AgBiOS (P4/nmm), holes / r2SCAN with spin–orbit coupling (remark: The undoped crystal's own electrons and holes change the coefficient by 10 μV/K or more up to 10¹⁸ per cm³ at 600 K and up to 10¹⁹ at 900 K, and the second set's often at heavier doping and lower temperature too. Those values, of which some even have their sign reversed, hang on the gap, and on giving electrons and holes the same relaxation time. r2SCAN usually makes a gap too narrow. HSE06 gives these bands a gap of 1.12 eV) / Seebeck coefficient at 900 K and a carrier concentration of 1e+18 cm⁻³: -15 uV/K